First-principles data

- bare amorphous InGaZnO4, C atom (bonded to 3 H and Al; one of 2 alike) of intact adsorbed AlMe2(OiPr), coverage 0.86 per nm²: r²SCAN on r²SCAN+rVV10 geometries (remark: one small patch, and a learned potential made the glass) Bader charge of C (ground state) -0.69 e, Bader charge of C (with the core hole, counting its charge) -1.34 e, adsorbate's gain of Bader electrons with the core hole (which overstates the charge transfer) 0.11
- NO on hydroxylated rutile SnO$_{2}$(110) (4.7 terminal OH, 4.7 bridging OH per nm²), not dissociated, surface concentration 0.78E14 cm-2: rev-vdW-DF2//r²SCAN+rVV10 (remark: not checked against measurements; the gap nearly closes, so it's sensitive to the cell and method; depends on the slab's thickness) adsorption energy (negative if bound) -0.28 eV
- reaction Ni(tmeda)Cl2* + Al* → Ni(tmeda)Cl* + AlCl* on Al/Ni-terminated NiAl(110), tmeda: tetramethylethylenediamine: rev-vdW-DF2 (remark: this method missed its lab check) activation barrier from the separately adsorbed reactants 0.13 eV
- gaseous TaCl(OH)⁺, triplet, cation of: chloro(hydroxo)tantalum: ωB97X-D3(BJ) Hirshfeld charge on the Ta atom 0.98 e, Hirshfeld charge on the Cl atom 0.00 e, Hirshfeld charge on the hydroxo ligand 0.02 e, Hirshfeld spin population on the Ta atom 1.93, Hirshfeld spin population on the Cl atom 0.05, Hirshfeld spin population on the hydroxo ligand 0.02
- H-transfer step from adsorbed CH$_{3}$CH$_{2}$CH to the Ru(10$\bar{1}$1) surface, CH$_{3}$CH$_{2}$CH* → CH$_{3}$CH$_{2}$C* + H*: harmonic transition-state theory on rev-vdW-DF2 (remark: this method missed its lab check on barriers) log10 of the forward rate constant in s⁻¹ (200 °C) 11.5, log10 of the forward rate constant in s⁻¹ (300 °C) 11.8, log10 of the forward rate constant in s⁻¹ (400 °C) 12.0, log10 of the backward rate constant in s⁻¹ (300 °C, per site at unit coverages) 3.1
- gaseous SbF, name: antimony monofluoride: binary-encounter-Bethe (BEB) theory on Hartree-Fock orbitals with an ωB97M-V threshold (remark: not checked against measurements) peak total electron-impact ionization cross section 5.37 Å², electron energy at the peak of the ionization cross section 64 eV
- self-trapped-hole peroxide state (q = +2) in a-In-Ga-Zn-O with In:Ga:Zn = 2:1:2, in the few-Å vicinity of a VBM O atom, initially threefold coordinated (Zn 1.85 Å, Zn 1.90 Å, In 2.11 Å), electron chemical potential at the CBM, w.r.t. the pristine film: DFT-r2SCAN (remark: a learned potential made the glass; not checked against measurements, and a related check on crystals missed; one site in one model) formation energy (charge +2) 2.11 eV
- atomic O adsorbed on W(110), with half a layer of O in threefold hollows (2×1), areal density of adsorbates: 0.88 nm⁻²: r²SCAN+rVV10 (remark: a bond of the surface opens) net Bader charge on the adsorbate -1.13 e, work function change on adsorption 0.16 eV, magnitude of the adsorbate's Hirshfeld spin moment 0.00 μB